First-principles data

formula; symmetry; functional; vibrational Helmholtz free energy at 50 K [meV atom⁻¹]; vibrational Helmholtz free energy at 100 K [meV atom⁻¹]; vibrational Helmholtz free energy at 200 K [meV atom⁻¹]; vibrational Helmholtz free energy at 298 K [meV atom⁻¹]; vibrational Helmholtz free energy at 600 K [meV atom⁻¹]; vibrational Helmholtz free energy at 1000 K [meV atom⁻¹]
B1 Be2 Cs1 F2 O3; No. 155; r²SCAN; 95; 93; 83; 67; -12; -168
B4 Cu1 O10 Tm2; No. 14; r²SCAN; 103; 102; 96; 86; 25; -105
K1 O3 Sb1; No. 227; r²SCAN; 64; 62; 52; 35; -55; -230
F8 Hg1 K3 Rb3; No. 166; r²SCAN; 28; 23; 1; -31; -174; -424
Be2 P4 Si1 Sn1; No. 82; r²SCAN; 63; 62; 53; 37; -49; -220
Ba1 Pb5 S6; No. 12; r2SCAN+rVV10; 20; 12; -18; -59; -229; -515
Ni3P-type Ta₃Ge; -; r²SCAN; 28; 23; 2; -30; -171; -418
ZnIrTeO6; P-31c; r²SCAN; 69; 68; 59; 44; -40; -205
Mg3 O4 V1; No. 65; r2SCAN+U; 72; 71; 67; 55; -15; -163
Ca1 Sn1; No. 63; r²SCAN; 22; 17; -8; -45; -200; -467
Ba2Mg2As2O; C2/m; r²SCAN; 34; 29; 9; -22; -158; -397
Ba2MnScTe5; Cmc21; r2SCAN+rVV10; 18; 9; -21; -64; -238; -530